First-principles data

Compound	Symmetry	Case	Functional	Remark	Result
triclinic HgPb₃Te₄	P1̄	P1̄-ordered	GFN1-xTB (tight binding)	doubtful	volume per atom 29.5 A^3/atom
trigonal NiRh₂	P3̄m1	-	PET-OMat-S (machine-learned potential)	-	enthalpy of formation 0.05 eV/atom
BaSrPt2Pb6	Amm2	-	HSEsol	-	computed band gap 0.00 eV
monoclinic ordered Mg₀.₈Hg₀.₂O	C2/m	-	PBEsol	-	enthalpy of formation -2.22 eV/atom
orthorhombic Br₂Cl₂Cs₂F₂Sn	Fmmm	-	PBEsol	-	enthalpy of formation -1.91 eV/atom
CdRuNi2C	P4/mmm	-	HSE06	-	C33 536.6 GPa; C44 98.70 GPa; ν_VRH 0.289; polycrystalline longitudinal sound velocity 6.148 km/s; shear sound speed (polycrystalline) 3.351 km/s; elastic Debye temperature θD 487.1 K
Rb2CaMgSb2	P-4m2	-	vdW-DF3-opt2	-	enthalpy of formation -0.74 eV/atom
half-Heusler BiNiY	-	-	WC	-	minimum optical phonon frequency ω_min at the Γ point (imaginary modes negative) 151.9 1/cm
hexagonal Rh₇V	P6̄m2	lattice parameters set to VCo₇ values	SevenNet-l3i5 (machine-learned potential)	-	Voigt–Reuss–Hill shear modulus 127.9 GPa; VRH-averaged elastic modulus E 318.6 GPa; C11 426.8 GPa; C12 184.9 GPa; C13 31.65 GPa; C33 530.0 GPa
monoclinic GaSe₂Te₂YZn	C2	-	PBEsol	-	enthalpy of formation -0.76 eV/atom
hexagonal CrO	P6̄2m	-	r2SCAN	not the ground state	volume per atom 11.0 A^3/atom
rhombohedral Fe₅Ta₃	R32	-	r2SCAN	-	enthalpy of formation 0.08 eV/atom
La2ScTe	R-3m	-	PBEsol	-	volume per atom 32.3 A^3/atom
tetragonal CuFeNiPt	I4̄m2	-	MACE-MPA-0 (machine-learned potential)	-	Voigt–Reuss–Hill shear modulus 81.25 GPa; VRH-averaged elastic modulus E 214.3 GPa; C11 249.6 GPa; C12 157.0 GPa; C13 170.6 GPa; C33 291.1 GPa
orthorhombic CoFe₅Mn₂	Imm2	-	PBEsol	-	electronic density of states near the Fermi level (within about 0.2 eV) 1.274 states/eV per atom
Cs2LiCrH6	P-3m1	-	PBEsol	-	ρ 3.374 g/cm^3; avg. NN distance rNN 2.035 Å; unit cell dimension a 6.146 Å; cell length c 4.976 Å; mean bond length between the Cs site and its 18 nearest neighbours 3.392 Å